r2SCAN meta-GGA run on Pb6Zn2S3Se5 in Pm, neutral Pb_S center (next to 3 Pb), 32-atom simulation cell finished: mean radial displacement of the defect's first coordination shell (positive outward) = 0.138 Å, displacement d_max of the most displaced host atom = 0.249 Å
MEAM (force field) run on Co2Cu in P-3m1 finished: lowest ω_opt(Γ) (< 0 if imaginary) = 110.3 cm^-1
rev-vdW-DF2 run on TaWS4 in P-6m2, Ta-site vanadium, site fraction 1/4 finished: a-axis lattice constant = 3.227 Å, c-axis lattice parameter = 12.24 Å, mean distance between the dopant and its 6 nearest neighbours = 2.387 Å, ΔV_atom/V_atom = -1.352 %
DFT (PBEsol) run on titanium aluminum carbide 312 MAX phase, Ti-site vanadium (3-fold site), site fraction 1/24 finished: substitutional energy = 0.35 eV
r2SCAN meta-GGA run on HInO2 in Pmn21, (100) surface, 8.3 Å film finished: surface energy per unit area = 1.44 J m-2
DFT (PBEsol) run on FeTeS in Pmn21 finished: atomic volume = 16.6 Å³ per atom
DFT (PBE) run on cubic gallium phosphide, (110) slab, slab thickness = 7.8 Å finished: avg. NN distance rNN = 2.357 Å, distance between the top and bottom atomic planes of the slab = 6.282 Å, minimum atomic pair distance r_min = 2.344 Å
PET-OMat-S+D3(BJ) (machine-learned potential) run on In5GaTe2Se4 in Cm, free-standing 2D crystal, thickness 1 layer finished: E_form = -0.34 eV per atom
r2SCAN meta-GGA run on scandium aluminate in R3c, (11-20) slab, slab thickness = 5.1 Å finished: E_vac − E_VBM = 6.69 eV
rev-vdW-DF2 run on As in Cmce, sheet, 1 layer finished: cleaving energy = 0.51 J m-2
DFT (PBEsol) run on Cs3KAg4O4 in Imm2 finished: average distance from K to its 4 nearest neighbors = 2.871 Å
HSE06 hybrid DFT run on rock-salt potassium chloride in Fm-3m, S_Cl center, site fraction 1/16 finished: theoretical maximum gap around the Fermi energy = 3.163 eV, theoretical energy of the lowest unoccupied state relative to the highest occupied state = 1.921 eV, cell spin magnetic moment = 1 μ_B, highest spin magnetic moment among all atomic sites = 0.790 μ_B [measured: undoped KCl (rocksalt, Fm-3m): band gap = 8.4 eV]
rVV10 run on 1T-iron(II) iodide, neutral H_i center, 27-atom simulation cell finished: displacement d_max of the most displaced host atom = 0.334 Å
r2SCAN meta-GGA run on WMo2C3 in P-6m2 finished: mean density of states in a window of roughly ±0.4 eV centred on EF = 0.196 states/eV per atom
DFT (PBEsol) run on TaTiSi2 in R-3m, neutral O_i center, 28-atom supercell, referenced to the pure elements finished: E_form = -0.32 eV
DFT-LDA run on Ni6GeSi in P4/mmm, neutral Ni_Ge center, 32-atom supercell, referenced to the pure elements (remark: doubtful: it includes the strain energy of another functional's geometry) finished: E_form = 2.12 eV
PET-MAD-S 1.6 (machine-learned potential) run on HfZr2Ti3N6 in Cm finished: bulk modulus = 228 GPa
DFT (PBEsol) run on zinc-blende SiGe, (110) slab, hydrogen-terminated film, 9.8 Å thick finished: theoretical direct band gap = 0.978 eV
revPBE+D3 run on InGaSeTe in P3m1, Ge_Ga center (next to 1 In and 3 Te), site fraction 1/8 (remark: doubtful: it includes the strain energy of another functional's geometry) finished: substitutional energy = 1.12 eV
HSE06@PBE run on LaYNb2O8 in C2, Mo_Nb center (site 2 of 2), site fraction 1/4 finished: theoretical maximum gap around the Fermi energy = 2.760 eV, theoretical energy of the lowest unoccupied state relative to the highest occupied state = 1.771 eV, cell spin magnetic moment = 1 μ_B, highest spin magnetic moment among all atomic sites = 0.741 μ_B
DFT (PBEsol) run on Sn5Ge2Si5 in Pmm2, Ga_Si center (site 4 of 5), site fraction 1/10 finished: substitutional energy = -0.14 eV
HSE06 hybrid DFT run on Hf2TiS6 in C2/m, free-standing 2D crystal, thickness 1 layer finished: E_vac − E_VBM = 6.72 eV
DFT-LDA run on Sn2Ge2P2IBr, free-standing 2D crystal finished: theoretical electronic band gap = 0.90 eV
PET-OMat-S (machine-learned potential) run on NiCu4 in C2/m, (001) surface, 16.3 Å film finished: surface energy per unit area = 1.68 J m-2
DFT (PBE) run on Pt2Ga3 in P-3m1, (0001) slab, slab thickness = 21.0 Å (remark: doubtful: it includes the strain energy of another functional's geometry) finished: surface energy per unit area = 0.98 J m-2
PET-MAD-S 1.6 (machine-learned potential) run on Li2LuBiS4 in C2/m, (010) slab, slab thickness = 9.6 Å finished: surface energy per unit area = 0.81 J m-2
SevenNet-l3i5 (machine-learned potential) run on TaWMoS6 in Cm (remark: doubtful: it includes the strain energy of another functional's geometry) finished: E_form = -0.89 eV per atom
RPBE run on GST124 in R3m (remark: doubtful: it includes the strain energy of another functional's geometry) finished: E_form = -0.10 eV per atom [measured: GeSb2Te4 (phase not stated): formation enthalpy = -92 kJ/mol]
DFT (PBE) run on NbMo in Cmmm, (100) slab, slab thickness = 9.7 Å finished: surface energy per unit area = 3.08 J m-2
rVV10 run on ScGaAlInO6 in R3 finished: theoretical maximum gap around the Fermi energy = 3.321 eV, theoretical energy of the lowest unoccupied state relative to the highest occupied state = 3.321 eV
DFT-LDA run on ZnSiN2 in R3m, (11-20) surface, 4.6 Å film finished: electron affinity (EA) = 4.65 eV
r2SCAN meta-GGA run on MgSc7 in P-6m2, neutral H_i center, 24-atom simulation cell finished: mean density of states in a window of roughly ±0.4 eV centred on EF = 1.605 states/eV per atom